First-principles data

We ran r2SCAN+D3(BJ) on a 2D slab of rhombohedral CdCl2 (cadmium chloride) [#166] (4-layer-thick film) and found that its ionisation energy is 8.33 eV.